First-principles data

Within PET-OMat-S (machine-learned potential), BaCaMg in I4mm, No. 107 (-1% isotropic strain within the (110) plane) is found to have a strain energy of 0.938 meV atom⁻¹ and an avg. in-plane stress (+ = tension) of -0.357 GPa.
FrRb2TaO4 in I-42m, No. 121 (-2% isotropic strain within the (001) plane) was studied in HSE06+BSE, where its binding energy of the first direct exciton equals 0.739 eV and its 589 nm refractive index with excitonic contributions included equals 1.786.
Within r²SCAN, MgSe in P42/mnm (-0.8% biaxial strain in the (100) plane) (remark: without LO-TO splitting) is found to have a maximum zone-center phonon frequency (no LO-TO splitting) of 320 1/cm.
Within B1WC, Ga2AsSb in P-4m2 (+2.25% biaxial strain in the (001) plane, other dimensions held) is found to have a theoretical band gap of 0.4 eV. Experimentally, unstrained GaAs0.5Sb0.5 (alloy, F-43m) has a band gap of 0.81 eV.
Within HSE, B3As2Sb in I-4m2 (+2% biaxial strain in the (001) plane, other dimensions held) is found to have a theoretical minimum direct energy gap of 1.446 eV.
Within MS1, AlBiO3 in C2/m, No. 12 (+1% isotropic strain within the (001) plane) is found to have a volume per atom of 12 A^3/atom.
Within GGA-PBEsol, CrFe4Co in F-43m, No. 216 (using the CrFe4Pd cell parameters) (remark: doubtful) is found to have a softest optical mode frequency at q = 0 (negative if unstable) of 109.2 1/cm.
Within r²SCAN, Cs3K2AgSb2 in R-3m, No. 166 (-4.5% isotropic strain within the (0001) plane) (remark: without LO-TO splitting) is found to have a maximum zone-center phonon frequency (no LO-TO splitting) of 173 1/cm.
ordered Ba0.5Ca0.5AgSn in Imm2, No. 44 (-0.75% isotropic strain within the (100) plane) was studied in r²SCAN+SOC, where its theoretical band gap equals 0.0 eV.
CdIn2PbO6 in R3, No. 146 was studied in GGA-PBEsol, where its volume per atom equals 13 A^3/atom.
Within GGA-PBEsol, ordered CoPSe0.5S0.5 in P21, No. 4 (remark: doubtful: two programs disagree under PBEsol) is found to have an average electron effective mass of 1.65 m₀.
TiSi3C4 in P-4m2, No. 115 was studied in GGA-PBEsol, where its elastic stiffness c13 equals 138.3 GPa, its elastic stiffness c33 equals 342.9 GPa, its elastic stiffness c44 equals 74.86 GPa, its VRH Poisson's ratio equals 0.299, its speed of sound (longitudinal, polycrystalline) equals 9.854 km s⁻¹ and its v_t (polycrystal) equals 5.272 km s⁻¹.
Within r²SCAN+D3(BJ), strontium diiodide (SrI2) in R-3m, No. 166 (remark: without LO-TO splitting) is found to have a maximum zone-center phonon frequency (no LO-TO splitting) of 135 1/cm.
Within PET-MAD-S 1.6+D3(BJ) (machine-learned potential), LiBa2CuP2 in P-6m2, No. 187 is found to have a G_VRH of 34.71 GPa, a VRH-averaged elastic modulus E of 85.12 GPa, an elastic stiffness c11 of 97.73 GPa, an elastic stiffness c12 of 26.01 GPa, an elastic stiffness c13 of 32.19 GPa and an elastic stiffness c33 of 89.78 GPa.
Within r²SCAN, ZnAg6Al in P-6m2, No. 187 is found to have a volume per atom of 17 A^3/atom.
B7NP6 in I-4m2, No. 119 was studied in HSE, where its ΔH_f equals -0.4 eV per atom.